DFT results

## Ti3FeRh2 [P4/mmm], (110) slab, 6.2 Å slab
rMS-RPBEl results
remark: doubtful
density of states within about 0.2 eV of the Fermi level: 0.844 states/eV per atom